Simulation summary

| Formula | System | Method | Remark | Result |
|---|---|---|---|---|
| reaction ScCp2Cl* → Sc(cyclo[CCHCHCHCH])CpCl* + H* on Al/Sc-terminated Al3Sc(111) precovered with 10.3 Sc per nm² | 2.03 nm² cell | rev-vdW-DF2 | the surface itself rearranges | stretched C-H bond length in the TS geometry (bond breaking) 1.33 Å; ν‡ (magnitude of the imaginary frequency, fixed slab) 245 cm-1; zero-point energy contribution to the forward activation barrier -0.17 eV |
| reaction chd* → cyclo[CH2CHCHCHCHCH]* + H* on Ir(111) precovered with 1.9 (EtCp) per nm² | 1.61 nm² cell, chd: 1,3-cyclohexadiene | rev-vdW-DF2 | - | stretched C-H bond length in the TS geometry (bond breaking) 1.47 Å; ν‡ (magnitude of the imaginary frequency, fixed slab) 752 cm-1; net charge on the adsorbate at the saddle point (Bader partitioning) -0.25 e; zero-point energy contribution to the forward activation barrier -0.13 eV |
| CH3CH(CH3)C(CH3)CH3* → CH3C(CH3)C(CH3)CH3* + H* on Al/Ru-terminated RuAl(110) | - | rev-vdW-DF2 | - | stretched C-H bond length in the TS geometry (bond breaking) 1.43 Å; ν‡ (magnitude of the imaginary frequency, fixed slab) 475 cm-1; net charge on the adsorbate at the saddle point (Bader partitioning) -0.26 e |
| reaction Ni(tmeda)* → Ni(CH3N(CH2)CH2CH2N(CH3)CH3)* + H* on Al-terminated NiAl(100) | tmeda: tetramethylethylenediamine | rev-vdW-DF2 | the barrier may be too low, as DFT didn't follow the whole path | stretched C-H bond length in the TS geometry (bond breaking) 1.52 Å; ν‡ (magnitude of the imaginary frequency, fixed slab) 1375 cm-1; net charge on the adsorbate at the saddle point (Bader partitioning) -2.22 e; zero-point energy contribution to the forward activation barrier -0.23 eV |
| the reaction cyclo[CH2CH2CH2CH2CHCH]* → cyclo[CH2CH2CH2CHCHCH]* + H* on Si/Ti-terminated Ti5Si3(0001) | - | rev-vdW-DF2 | the program warned about an electronic state | stretched C-H bond length in the TS geometry (bond breaking) 1.73 Å; ν‡ (magnitude of the imaginary frequency, fixed slab) 845 cm-1; net charge on the adsorbate at the saddle point (Bader partitioning) -0.99 e; zero-point energy contribution to the forward activation barrier -0.17 eV |
| elementary step N(CH3)2* + * → CH3NCH2* + H* on Pt(111) | - | rev-vdW-DF2 | - | stretched C-H bond length in the TS geometry (bond breaking) 1.44 Å; ν‡ (magnitude of the imaginary frequency, fixed slab) 712 cm-1; net charge on the adsorbate at the saddle point (Bader partitioning) 0.10 e; zero-point energy contribution to the forward activation barrier -0.15 eV |
| reaction Rh(acac)(cod)* → Rh(cyclo[CCH2CH2CHCHCH2CH2CH])(acac)* + H* on Rh(211) precovered with 4.5 Si per nm² | 1.78 nm² cell, acac: acetylacetonate, cod: 1,5-cyclooctadiene | rev-vdW-DF2 | - | stretched C-H bond length in the TS geometry (bond breaking) 1.51 Å; ν‡ (magnitude of the imaginary frequency, fixed slab) 858 cm-1; net charge on the adsorbate at the saddle point (Bader partitioning) -1.03 e; zero-point energy contribution to the forward activation barrier -0.21 eV |
| reaction Ru(MeCp)2* → Ru(cyclo[C(CH2)CHCHCHCH])(MeCp)* + H* on Ru(0001) precovered with 1.3 (MeCp) per nm² | 1.59 nm² cell | rev-vdW-DF2 | - | stretched C-H bond length in the TS geometry (bond breaking) 1.45 Å; ν‡ (magnitude of the imaginary frequency, fixed slab) 926 cm-1; net charge on the adsorbate at the saddle point (Bader partitioning) -0.16 e; zero-point energy contribution to the forward activation barrier -0.14 eV |
| reaction CH4* → CH3* + H* on Mo(321) precovered with 7.2 CH3 per nm² | 1.11 nm² cell | rev-vdW-DF2 | the search may have missed a lower arrangement of the layer | stretched C-H bond length in the TS geometry (bond breaking) 1.43 Å; ν‡ (magnitude of the imaginary frequency, fixed slab) 943 cm-1; net charge on the adsorbate at the saddle point (Bader partitioning) -0.33 e; zero-point energy contribution to the forward activation barrier -0.11 eV |
| CH2CH* dissociation to CH2C* + H* on the (110) face of Al-terminated D0₂₃ (ZrAl3-type) ZrAl3 | - | rev-vdW-DF2 | - | stretched C-H bond length in the TS geometry (bond breaking) 1.65 Å; ν‡ (magnitude of the imaginary frequency, fixed slab) 865 cm-1; net charge on the adsorbate at the saddle point (Bader partitioning) -2.04 e; zero-point energy contribution to the forward activation barrier -0.18 eV |
| cleavage of CH3CHCH3* into CH3CCH3* and H* on the Al/Cu-terminated (101) surface of θ-phase CuAl2 | - | rev-vdW-DF2 | - | stretched C-H bond length in the TS geometry (bond breaking) 1.92 Å; ν‡ (magnitude of the imaginary frequency, fixed slab) 851 cm-1; net charge on the adsorbate at the saddle point (Bader partitioning) -0.96 e; zero-point energy contribution to the forward activation barrier -0.16 eV |
| the reaction CH3CH(CH3)NCCH3* → CH3CH(CH3)NCCH2* + H* on Al/Cu-terminated η2-CuAl(001) (axes b < c < a) | - | rev-vdW-DF2 | - | stretched C-H bond length in the TS geometry (bond breaking) 1.72 Å; ν‡ (magnitude of the imaginary frequency, fixed slab) 762 cm-1; net charge on the adsorbate at the saddle point (Bader partitioning) -1.66 e; zero-point energy contribution to the forward activation barrier -0.19 eV |